DFT results

- monoclinic Np3PdLi4S8 in C2/m: DFT (r2SCAN) magnetic moment at the Pd site -0.04 Bohr magnetons
- tetragonal Ni9NbAs2 in P4/mmm: DFT (r2SCAN) magnetic moment at the As site 0.06 Bohr magnetons